Simulation summary

- Rb2PdF5 (P4/mmm): r2SCAN meta-GGA magnetic moment 0.00 μB/atom
- NaPbF3 (Pnma): r2SCAN meta-GGA magnetic moment 0.00 μB/atom
- Cu2Mn3O8 (C2/m): r2SCAN meta-GGA magnetic moment 0.00 μB/atom
- YAlCO (P6_3mc): HSE06 hybrid DFT magnetic moment 0.00 μB/atom